Formula & Space group & Theory & a [Å] & ρ [g cm⁻³] & Mean nearest-neighbor separation [Å] \\
\hline
cubic NaLi$_2$Sb & Fm$\bar{3}$m & r²SCAN & 6.802 & 3.348 & 2.945 \\